Formula; Space group; Theory; Compression modulus [GPa]
Ti2RuAl; P3m1; PET-MAD-S 1.6 (machine-learned potential); 125